Calculated properties

Calculations on Cl substituting for Se (next to 1 Hf and 2 Ti) in a sheet of HfTi2VSe8 (1 in 16) with r2SCAN meta-GGA (remark: doubtful: the k-mesh, or the interpolation on it, may be too coarse) yield a work function φ of 5.77 eV.

With GGA-PBEsol, we obtain for a Ru_{Ta} center in M-type TaGdO4 (1 in 4) a substitutional energy of 7.97 eV.

Calculations on the (11-20) surface of Sc2C (space group P-3m1) (6.6 Å film) with GGA-PBEsol yield an average DOS within approximately ±0.2 eV of the Fermi level of 0.718 states/eV per atom.

With r2SCAN meta-GGA, we obtain for an Ir_{Cu} center in chalcopyrite CuBSe2 (space group I-42d) (1 in 8) a substitutional energy of 2.55 eV.